Computed values

| formula | system | method | remark | ground-state Bader charge of Al [e] | Bader charge on Al in the core-hole state, including the charge of the hole [e] |
|---|---|---|---|---|---|
| bare α-Al2O3(0001) | surface Al atom (bonded to 3 O, and to Cl of the adsorbate; 0.3 Å above the adsorbate-free surface's top heavy atom) beside reacted SiCl4 (split into Cl3Si (on Al and O) and Cl (on Al)), coverage 0.73 per nm² | r2SCAN on r2SCAN+rVV10 geometries | other products may be lower | 2.46 | 2.88 |